Computed values

## Y3Cu2In3 (P-62m)
GGA-PBEsol results
remark: without LO-TO splitting
ω_max(Γ): 169 cm^-1

## W2RuIr4Cu (P3m1)
GGA-PBEsol results
remark: without LO-TO splitting
ω_max(Γ): 235 cm^-1

## Ca3SeC3 (P-6m2)
GGA-PBEsol results
remark: without LO-TO splitting
ω_max(Γ): 1726 cm^-1

## BiSbSeTe2 (R3m)
PET-OMat-S+D3(BJ) (machine-learned potential) results
remark: without LO-TO splitting
ω_max(Γ): 174 cm^-1

## BaMgAgGa (R3m)
GGA-PBEsol results
remark: without LO-TO splitting
ω_max(Γ): 267 cm^-1

## MgCu2SnSe4 (Pmn2_1)
GGA-PBEsol results
remark: without LO-TO splitting
ω_max(Γ): 286 cm^-1

## Sr4BiTe2Br (I4/mmm)
GGA-PBEsol results
remark: without LO-TO splitting
ω_max(Γ): 130 cm^-1

## MnTa2S6 (C2/m)
rVV10 results
remark: without LO-TO splitting
ω_max(Γ): 414 cm^-1

## Mg8PdAu2 (Immm)
PET-OMat-S (machine-learned potential) results
remark: without LO-TO splitting
ω_max(Γ): 294 cm^-1

## Ni4ZnAl3 (P4/mmm)
GGA-PBEsol results
remark: without LO-TO splitting
ω_max(Γ): 358 cm^-1

## MnFe4Ni (Amm2)
r²SCAN results
remark: doubtful; without LO-TO splitting
ω_max(Γ): 335 cm^-1

## Au4Cu (I4/mmm)
EAM (force field) results
remark: without LO-TO splitting
ω_max(Γ): 208 cm^-1

## ZrIr2In (I4/mmm)
GGA-PBEsol results
remark: without LO-TO splitting
ω_max(Γ): 222 cm^-1

## BaZn2Bi2 (P-3m1)
GGA-PBEsol results
remark: without LO-TO splitting
ω_max(Γ): 144 cm^-1

## Ru2NiCu (P4/mmm)
SevenNet-l3i5 (machine-learned potential) results
remark: without LO-TO splitting
ω_max(Γ): 273 cm^-1

## KCoCl3 (P6_3/mmc)
MACE-MPA-0 (machine-learned potential) results
remark: without LO-TO splitting
ω_max(Γ): 258 cm^-1